{"compound": "C32H20Cu2Mo4N4O17", "space_group": "P-1, #2", "method": "r2SCAN+rVV10", "shear modulus [GPa]": 8.1, "elastic modulus (E) [GPa]": 21.5, "Poisson's coefficient ν": 0.33, "density [g/cc]": 2.48, "bulk modulus (K) [GPa]": 18.5, "universal anisotropy index (5G_V/G_R + K_V/K_R − 6)": 6.0}
{"compound": "LaZn3As3", "space_group": "R-3, #148", "method": "HSE06", "calculated band gap [eV]": 1.12}